Simulation summary

Within PBEsol, SrZn2Al2 (space group I4/mmm) is found to have a C33 of 105.8 GPa, a C44 of 52.80 GPa, a Poisson's ratio (Voigt–Reuss–Hill average) of 0.213, a polycrystalline longitudinal sound velocity of 5.215 km s⁻¹, a transverse elastic wave velocity in the polycrystal of 3.149 km s⁻¹ and a Debye temperature (elastic) of 382.2 K.